Calculated properties

We ran HSE06 on r²SCAN geometries on an O atom (bonded to 2 In, 1 Ga and 1 Zn; 3.17 Å from the defect) (the higher in coupling of 2 such) at an O vacancy (charge +2; the missing O was bonded to 2 Ga and 1 Zn; nearest metals Zn at 2.3 Å, Ga at 2.5 Å, Ga at 2.7 Å, In at 3.3 Å and Ga at 3.8 Å) in amorphous InGaZnO4 of low density (5.24 g/cm³) (remark: such values missed their lab check; a learned potential made the glass; includes a lasting rearrangement of the glass) and found that its electric quadrupole coupling constant C_Q of the O-17 nucleus is 2.21 MHz.